Calculated properties

With DFT-PBEsol, we obtain for Sc3NiC4 in Immm a heat of formation of -0.5 eV/atom.
Calculations on HfTi5N6 in P-1 (-2.4% biaxial strain in the (100) plane) with DFT-PBE (remark: doubtful: it relaxed to a cell whose proportions differ from the given one's by over 8%) yield an electronic density of states near the Fermi level (within about 0.4 eV) of 0.393 states/eV per atom, a strain energy of 24.84 meV atom⁻¹ and an avg. in-plane stress (+ = tension) of -17.79 GPa.